Simulation summary

At the HSE06 ΔSCF on r2SCAN geometries level, an O atom (neighbours Ga at 1.86 Å (which has 4 O), Ga at 1.90 Å (4 O), Zn at 2.03 Å (4 O), Zn at 2.27 Å (4 O)) in low-density a-InGaZnO$_4$ (ρ = 5.24 g/cm³) (defect-free, quenched sample 7) (remark: not checked against measurements; a learned potential made the glass) shows an O 1s chemical shift in binding energy, referenced to the average of all O sites in the defect-free film of 0.61 eV.
At the PBEsol ΔSCF on r2SCAN geometries level, the (In$_\text{Zn}$ + v$_\text{Zn}$) complex in zincite (ZnO) (charge -1, atom: O with 3 Zn at 1.88 to 1.89 Å, 2.1 Å from the defect) (remark: such values missed their lab check) shows an E$_B$(O 1s) − E$_B$(O 1s, perfect crystal) of -1.46 eV.
According to r2SCAN ΔSCF on HSE06 geometries, an O atom (bonded to 2 Si at 1.57 to 1.81 Å with an angle of 158°; 2.2 Å from the defect's centre; 2.1 Å into the amorphous SiO2 from the interface) at interstitial H (charge -1; 3.8 Å into the amorphous SiO2 from the interface) in a stack of model structure 2 for the SiO$_2$-on-Si(001) system (remark: atoms' shifts narrowly missed their lab check; one small model of the interface) has a XPS binding-energy shift of O 1s from the same atom's defect-free value of -2.69 eV.
At the r2SCAN ΔSCF on r2SCAN+rVV10 geometries level, an O atom (in Cl3H2HfO3Ti; bonded to H, Hf and Ti) of the adsorbed product of the step Hf-O-H* + TiCl4 → Hf-O-TiCl3* + HCl (earlier: HfCl4 binds at O-H and loses Cl as HCl, then H2O replaces the grafted group's Cl with OH, releasing HCl (three times)) on α-cristobalite SiO$_2$ (101) with silanol number α$_{OH}$ = 4.9 nm⁻² (single silanols) (coverage 0.61 per nm²) (remark: not checked against measurements; the product may have lower forms) shows a XPS chemical shift of O 1s vs. O bonded to 2 H in H$_2$O(g) of -1.65 eV, an O 1s binding-energy shift excluding final-state relaxation, relative to O coordinated to 2 H in gaseous H$_2$O of 1.14 eV and an O 1s final-state shift (screening part only) vs. O bonded to 2 H in H$_2$O(g) of -2.79 eV.
At the r2SCAN ΔSCF on HSE06 geometries level, an O atom (bonded to 3 Al at 1.77 to 1.92 Å; 5.0 Å into the amorphous Al2O3 from the interface) in a stack of a-Al$_2$O$_3$/a-InGaZn$_4$O$_7$ stack (remark: atoms' shifts narrowly missed their lab check; one small model of the interface; includes this model's interface dipole) shows a ΔBE(O 1s) vs. the amorphous InGaZn$_4$O$_7$ interior mean of 0.19 eV.